## aluminum vacancy near the interface of (0001)-oriented Al<sub>0.25</sub>Ga<sub>0.75</sub>N with Al<sub>2</sub>O<sub>3</sub>, Al<sub>0.25</sub>Ga<sub>0.75</sub>N side of interface 1, the Ga-face (0001) of Al<sub>0.25</sub>Ga<sub>0.75</sub>N facing Al<sub>2</sub>O<sub>3</sub>, 0.8 Å in, 3 N and 1 O neighbours
HSE06 hybrid DFT results
remark: one site in one model; the defect moves or rebonds away from this site; includes a wider rearrangement of the stack; not converged with the cell's size; this method missed its lab check
vertical level above valence band of Al0.25Ga0.75N (charge +4 to +3): 1.10 eV
relaxation energy after the vertical transition (charge +4 to +3): 0.83 eV
vertical level above valence band of Al0.25Ga0.75N (charge +3 to +4): -0.55 eV
relaxation energy after the vertical transition (charge +3 to +4): 0.82 eV
mass-weighted displacement ΔQ between the charge states (+4/+3): 2.2 amu^½ Å